We ran transition-state theory on rev-vdW-DF2//r2SCAN+rVV10 on the reaction [C4H3S]* + MoO2Cl2 → Cl* + [C4H3S]MoO2Cl* at a full inhibitor layer of thiophene (bound by thiophene → C4H3S* + ½ H2; 3.9 per nm²) on clean (100)-oriented TiN surface (1.78 nm² cell, gas at 10 Pa) (remark: not checked against measurements; its electronic state is in doubt; with estimated vibrations) and found that its log10 of the forward rate per site in s⁻¹, ignoring the reverse reaction (400 °C) is 4.2.
When the reaction MoCl5 → MoCl4* + Cl* (opening one of the surface's Si-O bonds) on amorphous SiO2 dried to 1.4 free OH per nm², with strained Si atoms exposed (1.45 nm² cell, gas at 10 Pa) is calculated with transition-state theory on r2SCAN+rVV10 (remark: this method missed its lab check on sticking probabilities; an upper limit; no saddle was found; one patch of a glass that a learned potential made; the slab has a lower form), the log10 of the reaction probability per collision (250 °C) is 0.0.
We ran scalar-relativistic r2SCAN on a free pair of neutral zirconium and ruthenium atoms (lowest electronic state found, the interaction energy over the bare nuclei's repulsion) (remark: not checked against measurements; r2SCAN's free Zr atom has a configuration that isn't the lowest in CCSD(T)) and found that its screening function (1.6 Å apart) is 3.44e-05, its screening function (1.8 Å apart) is -0.000327 and its screening function (2 Å apart) is -0.000430.
We ran r2SCAN+rVV10 on a Ti atom (in C6H18N3Ti; bonded to 3 N, and to O of the surface) of reacted Ti(NMe2)4 (split into C6H18N3Ti (on O and Zn) and C2H6N (on Ga)) on clean surface of InGaZnO4 in the amorphous phase (coverage 0.86 per nm²) (remark: one small patch, and a learned potential made the glass; other products may be lower) and found that its shortest bond length Ti-N is 1.88 Å, its longest bond length Ti-N is 2.03 Å, its bond length Ti-O (to the surface) is 1.75 Å and its height above the adsorbate-free surface's top heavy atom is 1.1 Å.